Simulation summary

Ca2OsH6 (Fm-3m)
functional: PBEsol
ΔH<sub>f</sub>: -0.67 eV per atom

STeTi, neutral Ti antisite on the Te site in a sheet, supercell of 36 atoms at an in-plane biaxial strain of +1%
functional: r2SCAN
remark: doubtful
E<sub>vac</sub> − E<sub>F</sub>: 5.11 eV

orthorhombic Co<sub>2</sub>HfMoSi<sub>2</sub> (Pmn2<sub>1</sub>)
functional: PBE
ΔH<sub>f</sub>: -0.69 eV per atom

monoclinic AlIn<sub>2</sub>N<sub>6</sub>Sc<sub>3</sub> (C2/m)
functional: PBEsol
remark: doubtful
harmonic average of the effective mass of holes over crystal directions: 0.696 m0